Computed values

## TaH2(NH2)Cp2 adsorbed on N-terminated ε-TaN(10-11)
rev-vdW-DF2 results
longest Ta-C bond length within the adsorbate: 2.62 Å
C-H bond length within the adsorbate: 1.15 Å
longest Ta-H bond length within the adsorbate: 2.00 Å
Ta-N bond length within the adsorbate: 2.35 Å